Calculated properties

PBEsol ΔSCF on r2SCAN+rVV10 geometries run on Ru(0001), with a full layer of H in fcc hollows, N atom (bonded to 2 C and Al) of intact adsorbed Al(NMe2)3, coverage 0.99 per nm² (remark: its lab check passed, but had no case like this; a bond of the surface opens; the hole is probably overscreened in this small cell) finished: N 1s core-level binding energy relative to EF (calibrated against one experimental peak) = 397.48 eV
LAK on r2SCAN geometries run on non-crystalline In-Zn oxide of metal composition In:Zn = 5:1, In atom (bonded to 6 O at 2.11 to 2.30 Å), defect-free, melt-quenched sample 4 (remark: such values missed their lab check, which had only other elements; a learned potential made the glass) finished: ¹¹⁵In C_Q = 203 MHz
HSE06 run on zinc blende GaP in F-43m, No. 216, Ga monovacancy next to S at the P position, charge 0, spin 1, about C3v symmetry, nucleus: P with 4 Ga at 2.36 to 2.37 Å, 3.91 Å from the atom with the most spin, mean of 3 alike (remark: the isotropic part lacks core polarization) finished: ³¹P Fermi contact hyperfine constant = 10.4 MHz, anisotropic part of the ³¹P hyperfine tensor, (A∥ − a_iso)/2 = 6.21 MHz
PBEsol run on Pca2₁ HfO2 with Sr on 3.12% and W on 3.12% of the cation sites, zero stress, single Hf30SrWO64 SQS, homogeneous polarization switching via Pbcm, O ions crossing the cation planes (remark: not checked against measurements) finished: energy barrier for polarization reversal = 158.7 meV per formula unit, total energy change on polarization reversal with the dopant configuration frozen = 1.0 meV per formula unit, Ps along c (ΔP/2) = 68.2 μC/cm2
PBEsol on r2SCAN geometries run on Re-for-Ru substitution in amorphous Ru50Zr50, site-averaged (remark: the same calculation in r2SCAN missed its lab check; a learned potential made the glass; sites were chosen for an easy hop of the host's atom) finished: difference in vacancy-mediated diffusion activation energy from Ru self-diffusion, taken as barrier difference less vacancy binding energy = 0.24 eV
HSE06 run on w-AlN, Al monovacancy next to Zn at the Al position, charge 0, spin 1, about Cs symmetry, nucleus: N with 3 Al at 1.88 to 1.90 Å, 3.55 Å from the atom with the most spin, mean of 2 alike (remark: the ground state is unsure; may be spin-contaminated) finished: Np↑ − Np↓ in the atom's PAW sphere = 0.522 electrons
harmonic transition-state theory on rev-vdW-DF2 run on surface reaction CH3C(CH3)NC(CH2)NCH(CH2)CH2_ads → CH3C(CH2)NC(CH2)NCH(CH2)CH2_ads + H_ads on NiSi(010) terminated by both Ni and Si atoms (axis convention b < a < c) (remark: this method missed its lab check on barriers) finished: log10 of the forward rate coefficient in s⁻¹ at 200 °C = 8.9, log10 of the forward rate coefficient in s⁻¹ at 300 °C = 9.8, log10 of the forward rate coefficient in s⁻¹ at 400 °C = 10.4, log₁₀(k_−1/s⁻¹), reverse step, per site with θ = 1 for each reacting adsorbate, T = 300 °C = 2.0
r2SCAN+rVV10 run on a single Sn adatom on Zn(0001) finished: nearest-neighbour distance to Zn at the preferred adsorption site = 2.71 angstrom, adsorption height at the most stable site, measured from the clean surface's topmost atom = 2.15 angstrom, Bader charge in the most favourable adsorption site = 0.06 e, adatom local spin magnetic moment, magnitude, by Hirshfeld analysis at the energetically most favourable site = 0.00 μB
LAK on r2SCAN geometries run on amorphous In-Ga oxide (In:Ga = 1:5), O vacancy holding one H (charge 0; as H on metal; the missing O was bonded to 1 In and 2 Ga; nearest metals Ga at 1.8 Å, Ga at 2.2 Å, In at 2.2 Å, Ga at 2.9 Å and Ga at 3.3 Å) (remark: not checked against measurements; a learned potential made the glass; it may ionize in a larger cell; this form is never the stable one in HSE06) finished: standard deviation of the full EPR spectrum due to In, Ga and H hyperfine splittings = 120.0 mT, rms EPR linewidth ΔB_rms (whole pattern, In, Ga and H hyperfine structure, top-contributing nucleus left out) = 21.0 mT, spin PR (fraction of the ~180-atom supercell) = 0.027
PBE0-D3(BJ)/SMD//B3LYP-D4 with 12 explicit outer waters run on solution-phase equilibrium C8H4O4²⁻ + [Cu(H2O)6]²⁺ ⇌ [Cu(C8H4O4)(H2O)4]⁰ + 2 H2O (solvent: water), ligand, in any protonation state: phthalate (remark: the same calculation in ωB97M-V/SMD missed its lab check; the method's mean absolute error on like measurements is 3.3 log units) finished: log10 of the stability constant at 25 °C = 8.0
HSE06 ΔSCF on r2SCAN geometries run on m-ZrO2, Y at the Zr position next to C at the O position, charge -1, on the O site with 4 Zr at 2.15 to 2.27 Å, atom: O with 2 Zr at 2.01 to 2.11 Å and 1 Y at 2.22 Å, 2.2 Å from the defect (remark: such values missed their lab check) finished: O 1s core-level shift relative to the same site in the perfect crystal = -0.60 eV, O 1s core-level binding energy shift relative to the average over O sites in the perfect crystal = -0.85 eV
HSE06 run on diamond cubic Si in Fd-3m, Te on Si's site next to interstitial O, charge +1, spin 1/2, about Cs symmetry, nucleus: Si with 4 Si at 2.35 to 2.36 Å, 5.78 Å from the atom with the most spin, mean of 2 alike (remark: probably depends on the cell's size; the isotropic part lacks core polarization) finished: weakest principal silicon-29 hyperfine coupling = -22.4 MHz, median-magnitude eigenvalue of A(²⁹Si) = -22.5 MHz, ²⁹Si principal hyperfine coupling constant of largest magnitude = -23.4 MHz
r²SCAN run on Cr segregated at the Σ5 (310)[001] symmetric tilt grain boundary in fcc Ir, solute swapped for an Ir atom 1.8 Å from the plane of the boundary, one per 0.94 nm² of boundary area (remark: this method missed its lab check) finished: solute segregation energy, referenced to a substitutional site in bulk Ir (negative values favour segregation) = 0.16 eV
r²SCAN run on TiSi in Pnma, V migration by the interstitial mechanism, axes b < c < a finished: Bader charge on V at the saddle point = 0.16 e, local magnetic moment on V in the transition state = 0 μB, saddle-point relaxation volume = 19.3 Å3, d_min(V-Ti) at the TS = 1.87 angstrom, d_min(V-Si) at the TS = 2.32 angstrom
rev-vdW-DF2 run on clean Rh(111), ordered monolayer of the alcohol C18H38O (R-OH → RO* + ½ H2, R = octadecyl) (remark: not checked against measurements; a small difference, which magnifies errors) finished: ΔE per added molecule (4.02 → 4.60 molecules/nm², ΔE < 0 favorable) = -1.3 eV, ΔE per added molecule (4.60 → 5.36 molecules/nm², ΔE < 0 favorable) = -0.6 eV
r²SCAN run on low quartz (SiO2), K interstitial next to Sn at the Si position, net charge +1 e finished: q_Bader(O) for one atom 3.5 Å from the defect center = -1.39 e, 2-atom average of the Si net atomic charge (Bader) at 3.7 Å from the defect center = 3.23 e, q_Bader(O) for one atom 3.7 Å from the defect center = -1.62 e, q_Bader(O) for one atom 4.1 Å from the defect center = -1.62 e, 2-atom average of the Si net atomic charge (Bader) at 4.2 Å from the defect center = 3.23 e
PBE0-D3(BJ)//ωB97X-D3(BJ) run on the reactant complex of the gas-phase protolysis Mo((CH3)3CN)2(N(CH3)2)2 + CH3OH → Mo((CH3)3CN)2(N(CH3)2)(CH3O) + HN(CH3)2, singlet (remark: not checked against measurements) finished: enthalpy at 298 K with respect to the infinitely separated reactants = -29.2 kJ/mol
HSE06 on r2SCAN geometries run on non-crystalline Ga-Zn oxide of metal composition Ga:Zn = 5:1, O atom (bonded to 4 Ga; 3.54 Å from the defect) at an O vacancy holding one H (charge -1; as H on metal; the missing O was bonded to 2 Ga and 1 Zn; nearest metals Ga at 1.4 Å, Ga at 1.8 Å, Zn at 2.8 Å, Ga at 3.2 Å and Ga at 3.3 Å) (remark: such values missed their lab check; a learned potential made the glass; metals trap two of the electrons) finished: C_Q(¹⁷O) = -2.18 MHz
LC-ωPBE-D3(BJ)/SMD//B3LYP-D4 run on Ge-Si bond oxidation by H2O2 + NH3 in water (SiGe, cluster model GeH(SiH3)(OH)-SiH3), 1 mol dm⁻³ preassociated etchant, 3 further water molecules treated explicitly, oxidation in more than one elementary step (remark: this method missed its lab check) finished: Gibbs free energy of association of the separated reactants into the reactant complex at 25 °C = 23.7 kJ/mol, G(TS1) − G(separated reactants) for Si–O bond formation with H transfer at 25 °C = 55.7 kJ/mol, relative Gibbs energy of the intermediate (bond unbroken, 25 °C, separated reactants = 0) = 45.5 kJ/mol, Gibbs energy of the second transition state relative to the separated reactants (Ge-O forms, Ge-Si breaks, O-O breaks and 2 H transfers, 25 °C) = 97.6 kJ/mol, free energy of the product complex with respect to the isolated reactants at 25 °C = -414.5 kJ/mol
HSE06 run on HfZrO4 in Pc, No. 7, Sc at the Hf position, polar orthorhombic phase, Hf and Zr in alternate (001) planes, charge 0, spin 1/2, about C1 symmetry, nucleus: O with 2 Zr at 2.11 to 2.22 Å, 1 Hf at 2.12 Å and 1 Sc at 2.32 Å, 2.77 Å from the atom with the most spin (remark: a lower, rearranged state exists) finished: ¹⁷O principal hyperfine coupling constant (smallest in magnitude) = -0.28 MHz, oxygen-17 hyperfine interaction tensor eigenvalue with the middle absolute value = -0.38 MHz, principal component of A(¹⁷O) with the largest absolute value = -12.6 MHz, core contribution to the ¹⁷O Fermi contact term = 3.17 MHz
r2SCAN on r2SCAN+rVV10 geometries run on amorphous Zn2SiO4, reaction Zn-O + HF → Zn-F + H-O of one molecule with one Zn-O bond, at one 2.03 Å bond picked for a low product, with the attacked Zn bonded to 4 O, and the leaving O to 1 Si and 2 Zn at angles of 91° and 139° to the bond (remark: the same calculation in r2SCAN+rVV10 missed its lab check on reaction energies; a learned potential made the glass; other bonds change too; the search is unsure in glasses with a metal; the molecule splits at another bond first; the attacked bond doesn't fully break) finished: ΔE_rxn (vs. free molecule + empty glass, negative = favourable) = -1.58 eV
rev-vdW-DF2 run on reaction Hf(N(CH3)2)4* → Hf(N(CH3)2)3* + N(CH3)2* on Si-terminated HfSi(210) (axes b < c < a) (remark: this method missed its lab check) finished: activation barrier relative to the adsorbed reactant = 0.44 eV, transition-state level on the energy profile, with the gas-phase reactant as zero = -2.36 eV
r2SCAN+rVV10 run on a-SiBCN containing 8 at.% H (Si28B24N54C8H10 cell), reaction B-C + HBr → B-Br + H-C of one molecule with one B-C bond, at one representative 1.57 Å B–C bond, attacked B coordinated by 2 N and 1 C, leaving C by 2 B and 2 Si at 108°, 113° and 114° to that bond (remark: the glass is a bond-switching model; other bonds change too; this glass's gap and easiest reactions may be those of defects) finished: zero-point vibrational energy (ZPVE) correction to the saddle-point energy relative to the free molecule and the gas-free glass = -0.01 eV
r2SCAN+rVV10//rev-vdW-DF2 run on bond-breaking step CH3CH(CH3)OH* → CH3CH(CH3)O* + hydrogen adatom on molybdenum (110) with a preadsorbed C6H6 density of 1.7 nm⁻², supercell area of 1.75 nm² (remark: the same calculation in rev-vdW-DF2 missed its lab check on clean surfaces' barriers) finished: activation barrier relative to the adsorbed reactant = 0.17 eV
r²SCAN run on Bi-for-Ru substitution in amorphous Ru50Zr50, site-averaged (remark: not checked against measurements; a learned potential made the glass; sites were chosen for an easy hop of the host's atom) finished: attractive interaction energy with a neighbouring Ru vacancy (negative if repulsive) = 0.34 eV
PBEsol (partly with r2SCAN force constants) + T-matrix and Boltzmann transport run on monoclinic HfO2, P at the O position, threefold-coordinated O site, charge state +1, P relaxed off-site into an interstitial–vacancy-like configuration, free-carrier scattering neglected, defect concentration 1×10²⁰ cm⁻³ (remark: the same calculation in r2SCAN missed its lab check on dopants that give free carriers; the defect's scattering is probably a little low; the host's anharmonic force constants fit less well than usual) finished: average phonon-defect scattering rate at 1.5 THz = 11 ns⁻¹, average phonon-defect scattering rate at 2 THz = 46 ns⁻¹, average phonon-defect scattering rate at 3 THz = 76 ns⁻¹, average phonon-defect scattering rate at 4 THz = 85 ns⁻¹, average phonon-defect scattering rate at 6 THz = 130 ns⁻¹, average phonon-defect scattering rate at 8 THz = 120 ns⁻¹
r²SCAN run on amorphous InGaZnO_x (In/Ga/Zn molar ratio 2/3/1), Ga atom (bonded to 4 O; 3.82 Å from the defect) at interstitial H (charge -1; as H on metal; nearest metals Zn at 1.6 Å, Zn at 1.8 Å, In at 2.6 Å, Ga at 3.1 Å and Ga at 3.4 Å) (remark: not checked against measurements; a learned potential made the glass; usually not the lowest form at this charge; includes a lasting rearrangement of the glass; without the cell's charged background, about 0.2 eV higher per unit of positive charge; with the core hole its sign may differ) finished: initial-state contribution to the Ga 1s binding energy shift from the average over Ga atoms in the defect-free film = -0.46 eV, ΔEB(Ga 1s, initial state) with respect to the same site in the defect-free cell = -0.02 eV
r2SCAN+rVV10 run on single Mn adatom on clean GaN(10-10) (remark: this method missed its lab check on metal adatoms; one such structure, met by chance) finished: adsorption energy relative to the gas-phase atom after incorporation into or restructuring of the surface = -3.111 eV
r²SCAN run on amorphous In-Ga-Zn oxide (In:Ga:Zn = 2:1:3), O atom (bonded to 1 In and 3 Zn; 3.56 Å from the defect) at an O vacancy (charge 0; the missing O was bonded to 1 In, 1 Ga and 2 Zn; nearest metals Zn at 1.6 Å, Zn at 1.6 Å, In at 2.0 Å, Ga at 2.3 Å and Zn at 3.3 Å) (remark: such values missed their lab check; a learned potential made the glass) finished: C_Q(¹⁷O) = -3.23 MHz, quadrupolar asymmetry parameter ηQ = 0.22
PBE0-D3(BJ) on r2SCAN+rVV10 geometries run on hydrogenated amorphous silicon, with 10% H (modelled as H12Si108), reaction Si-H + CH3OH → Si-OCH3 + H2 of one molecule with one Si-H bond, at one 1.49 Å bond picked for a low product, with the attacked Si bonded to 1 H and 3 Si, and the leaving H to 1 Si (remark: barely checked against measurements; a learned potential made the glass; some cells of the glass have a lower form; probably about 0.2 eV too low, to judge by coupled cluster on molecules) finished: ETS (vs. free gas + empty glass) = 1.21 eV
HSE06 on r2SCAN geometries run on non-crystalline In-Zn oxide of metal composition In:Zn = 1:2, In atom (bonded to 6 O; 2.60 Å from the defect) at an O vacancy holding two H (charge +2; as one H on metal and a hydroxyl; the missing O was bonded to 2 In and 2 Zn; nearest metals In at 2.1 Å, Zn at 2.1 Å, Zn at 2.4 Å, In at 2.8 Å and Zn at 3.0 Å) (remark: such values missed their lab check, which had only other elements; a learned potential made the glass) finished: ¹¹⁵In C_Q = -213 MHz
r2SCAN+rVV10 run on cristobalite-like GeSe2 in I-42d, No. 122, Ti interstitial finished: net atomic charge of Ti from Bader analysis, defect charge state +3 = 1.63 e, net atomic charge of Ti from Bader analysis, defect charge state +2 = 1.44 e, net atomic charge of Ti from Bader analysis, defect charge state 0 = 1.38 e, net atomic charge of Ti from Bader analysis, defect charge state -1 = 1.50 e, net atomic charge of Ti from Bader analysis, defect charge state -2 = 1.55 e, net atomic charge of Ti from Bader analysis, defect charge state -3 = 1.51 e